Calculated properties

Crystal & Symmetry & Case & Functional & Largest local magnetic moment (spin contribution) [μ_B] \\
\hline
SrFe2HfO6 & R3 & +3% biaxial strain in the (0001) plane & mBJ & 4.037 \\